DFT results

[PET-MAD-S 1.6 (machine-learned potential)] monoclinic Rb2N2F in C2/m, No. 12: lowest optical phonon at the zone centre (negative if imaginary) = 74.37 cm⁻¹
[DFT-PBEsol] In6GaP7 in R3: lowest optical phonon at the zone centre (negative if imaginary) = 69.14 cm⁻¹
[DFT-PBEsol] tetragonal Ta3Mo4 intermetallic in I4/mmm, No. 139: lowest optical phonon at the zone centre (negative if imaginary) = 70.47 cm⁻¹
[Stillinger-Weber (force field)] orthorhombic Cd4SeSTe2 in Aem2, No. 39: lowest optical phonon at the zone centre (negative if imaginary) = 61.27 cm⁻¹
[SevenNet-l3i5 (machine-learned potential)] monoclinic Ta8Nb3 intermetallic in C2/m, No. 12: lowest optical phonon at the zone centre (negative if imaginary) = 64.39 cm⁻¹
[MACE-MPA-0 (machine-learned potential)] Ba2La2O5 in P4/mmm: lowest optical phonon at the zone centre (negative if imaginary) = -138.1 cm⁻¹
[PET-OMat-S (machine-learned potential)] hexagonal TaCu2Al intermetallic in P6_3/mmc, No. 194: lowest optical phonon at the zone centre (negative if imaginary) = 93.33 cm⁻¹
[PET-OMAD-S (machine-learned potential)] cubic Ba4As2S in Fd-3m, No. 227: lowest optical phonon at the zone centre (negative if imaginary) = 28.18 cm⁻¹
[MEAM (force field)] MnFe3Co3 in Fmm2: lowest optical phonon at the zone centre (negative if imaginary) = 29.35 cm⁻¹
[DFT-HSE06] tetragonal Mg4RbPAs2 in P4/mmm, No. 123: lowest optical phonon at the zone centre (negative if imaginary) = 39.25 cm⁻¹
[vdW-DF3-opt1] trigonal HgAsP in P3m1, No. 156: lowest optical phonon at the zone centre (negative if imaginary) = 16.04 cm⁻¹
[PET-OMat-S+D3(BJ) (machine-learned potential)] orthorhombic H5NCl2 in Imm2, No. 44: lowest optical phonon at the zone centre (negative if imaginary) = 76.41 cm⁻¹